Calculated properties

compound  space group  case  method  remark  result
Ca$_5$Sb$_2$Te$_2$  C2/m, monoclinic  neutral missing calcium atom, Ca-rich  r2SCAN  -  defect formation energy 3.75 eV
SnMgLa$_2$O$_6$  P2$_1$/c, monoclinic  (10$\bar{1}$) slab  r2SCAN  -  surface energy 1.38 J/m²
rhombohedral SrHfB2O6  R-3, #148  -  r2SCAN+rVV10, without spin-orbit coupling, averaged at 300 K, over all directions  -  mean hole mass 2.12 mₑ
Cu$_2$PSe$_3$  P2$_1$/c, monoclinic  -  r2SCAN+rVV10  -  bulk modulus 33 GPa
IrY$_3$O$_6$  R$\bar{3}$, rhombohedral  magnesium atom occupying an iridium lattice site  r2SCAN, against HSE06's band edges  -  defect's acceptor level, above the valence-band top 0.89 eV; defect's deepest level, from the nearer band edge 0.89 eV
ZrHf  P$\bar{6}$m2, hexagonal  (21$\bar{3}$0) slab  LDA  -  surface energy 2.03 J/m²
Ca3La2Zr3S12  P-62m  no spin  r2SCAN  -  energy of formation -2.19 eV per atom
CuC$_6$O$_4$N$_6$H$_4$  P2$_1$/c, monoclinic  -  r2SCAN+rVV10  the magnetic order is undecided  net moment 0.05 μB per atom
CuDyBaTe$_3$  Cmcm, orthorhombic  -  r2SCAN  -  density 6.57 g/cm³; energy above competing phases -31 meV/atom
Pt$_5$Fe$_4$  I4/mmm, tetragonal  (100) slab  r2SCAN  -  surface energy 2.05 J/m²
Ir$_2$FeTh  P4/mmm, tetragonal  -  r2SCAN  -  bulk modulus 171 GPa
Ti4NiSi  P4/mcc  -  r2SCAN  -  energy of formation -0.47 eV per atom
Mg2Ni3O8  C2/m  Pt on Ni's site  the study of a defect (r2SCAN, against HSE06's band edges, with one trapped carrier's self-interaction removed)  -  defect's formation energy in mid-gap, under the growth that favours it 0.35 eV
In$_2$MgN$_2$  P6$_3$/mmc, hexagonal  -  HSE06  -  calculated band gap 1.08 eV
WIn$_2$O$_6$  P2$_1$2$_1$2$_1$, orthorhombic  -  HSE06  -  net moment 0.00 μB per atom
Ga$_2$Ta$_3$  P4/mbm, tetragonal  -  r2SCAN  -  density 13.80 g/cm³; energy above competing phases -41 meV/atom; cohesive energy 6.27 eV/atom; states at Fermi level 0.29 per eV per atom
NiCd$_7$Hg$_8$O$_{16}$  C2/m, monoclinic  -  HSE06  -  density 8.71 g/cm³; energy above competing phases 12 meV/atom
Ni$_6$HfSi$_4$  P$\bar{6}$m2, hexagonal  neutral missing nickel atom, Ni-rich  r2SCAN  -  defect formation energy 1.46 eV
niobium disilicide  Cmcm, orthorhombic  -  r2SCAN  -  net moment 0.00 μB per atom
mercurous tungstate  C2/c, monoclinic  -  HSE06  -  calculated band gap 2.99 eV
Zr$_5$LaN$_4$  C2/m, monoclinic  (11$\bar{2}$) slab  r2SCAN  -  surface energy 1.36 J/m²
Zr$_{27}$AsTe$_{26}$  P$\bar{6}$m2, hexagonal  -  r2SCAN  -  density 7.46 g/cm³; energy above competing phases 4 meV/atom; cohesive energy 5.04 eV/atom; states at Fermi level 0.13 per eV per atom
Nb$_2$ZrC$_2$  Immm, orthorhombic  -  the RPA on formation and cohesion (on r2SCAN's orbitals)  -  cohesive energy by the RPA 7.56 eV per atom
Sn$_2$Zn$_2$SbAs$_3$  C2, monoclinic  -  a fit to the RPA's screening (on r2SCAN's bands)  -  inverse range of the screening 1.16 Å⁻¹